First-principles data

W2Ga (I4/mcm) by HSE12s (remark: without LO-TO splitting) => highest-frequency Γ mode without LO–TO splitting 348 cm^-1
Zn2SiGePAs3 (P1) by DFT-HSE06 => calculated VBM–CBM gap 1.58 eV